Computed values

DFT (PBEsol) predicts that Ca3Fe2O5F2 in I4/mmm (remark: doubtful) has an energy of formation of -2.5 eV/atom.
r2SCAN meta-GGA predicts that PdCo3SiGe3 in Cm (-2.4% biaxial strain in the (100) plane, other dimensions held) has a calculated band gap of 0.0 eV.
DFT (PBEsol) gives Cd7BeS6Se2 in P3m1 (+2% biaxial strain in the (11-20) plane) a calculated smallest direct gap of 0.438 eV.
DFT (PBEsol) gives Rb2HgF6 in Fm-3m (+1.6% uniaxial strain along [001], other dimensions held) (remark: doubtful: the average over energy may be far from the value at the Fermi level itself, and can even change the other way) a density of states within about 0.2 eV of the Fermi level of 0.994 states/eV per atom.
mTASK predicts that InGaAl5Sb7 in R3m has a calculated band gap of 1.0 eV.
HSE06 hybrid DFT predicts that GaAlPAs in Pmm2 (+1.5% biaxial strain in the (100) plane) has a calculated band gap of 1.8 eV.
DFT-LDA predicts that Ti2MoCoIr2Si3 in Amm2 (remark: doubtful: it includes the strain energy of another functional's geometry) has an energy of formation of -0.8 eV/atom.
BEEF-vdW predicts that BaS in P63/mmc has a shear modulus (Hill average) of 20.94 GPa, a Young's modulus (Hill average) of 53.25 GPa, an elastic constant C11 of 61.62 GPa, an elastic constant C12 of 28.68 GPa and an elastic constant C13 of 19.38 GPa.